DFT results

According to PBEsol, a (101)-oriented surface of ZnAg₄Sc₅ in P4/mmm (t_film = 9.9 Å) has an electron work function of 3.60 eV.
According to r²SCAN+SOC, a (001)-oriented surface of Rh₂Ta in I4₁/amd (t_film = 17.9 Å) has an electron work function of 4.80 eV.
At the r2SCAN level, a (100)-oriented surface of SnAu₉ in C2/m (t_film = 18.6 Å) shows an electron work function of 5.07 eV.
According to r²SCAN+SOC, a (010)-oriented surface of Pt₃La₃Ge in P1̄ (t_film = 10.9 Å) has an electron work function of 2.57 eV.